tetragonal AlPdPt2 (P4/mbm) was studied in r²SCAN, where its formation energy from the elements equals -0.70 eV/atom. Sn2SiC (P3m1) was studied in PET-MAD-S 1.6 (machine-learned potential), where its formation energy from the elements equals 0.50 eV/atom. Within HSE06, orthorhombic PtRh3 (Cmmm) (remark: doubtful: it includes the strain energy of another functional's geometry) is found to have a formation energy from the elements of 0.00 eV/atom. Within HSE06, orthorhombic GeHfTa (Ima2) is found to have a formation energy from the elements of -0.57 eV/atom. tetragonal AgCo4CuTi6 (I4/mmm) was studied in PBEsol, where its formation energy from the elements equals -0.26 eV/atom. Within LDA, monoclinic O4SbSc (C2/m) (remark: doubtful: it includes the strain energy of another functional's geometry) is found to have a formation energy from the elements of -2.62 eV/atom. Within LDA, monoclinic F4InKTl2 (Pm) is found to have a formation energy from the elements of -2.04 eV/atom. Within PBEsol, Nb4GePN2 (P-6m2) is found to have a formation energy from the elements of -0.94 eV/atom. Within PET-OMAD-S (machine-learned potential), monoclinic Mo3NbV2 (C2/m) is found to have a formation energy from the elements of -0.08 eV/atom. Zn2SCl2 (P-3m1) was studied in RPA@r²SCAN, where its formation energy from the elements equals -1.14 eV/atom. Within r²SCAN, hexagonal Al3NiTa2 (P6_3/mmc) is found to have a formation energy from the elements of -0.53 eV/atom. trigonal Al4AsB2P5 (P3m1) was studied in r²SCAN, where its formation energy from the elements equals -0.35 eV/atom. Within r²SCAN, cubic O5SiSr3 (P-43m) (remark: doubtful: two programs disagree under PBEsol) is found to have a formation energy from the elements of -3.18 eV/atom. Within RPA@r²SCAN, CrNi4 (I4/m) is found to have a formation energy from the elements of 0.01 eV/atom. Within r²SCAN, monoclinic Cd4Hg2S3Te3 (Cm) is found to have a formation energy from the elements of -0.48 eV/atom. AgAlSiSe4 (I-4) was studied in RPA@r²SCAN, where its formation energy from the elements equals -0.67 eV/atom.